DFT results

[r2SCAN meta-GGA] LaY7O12 (space group C2/c): static dielectric constant = 13.8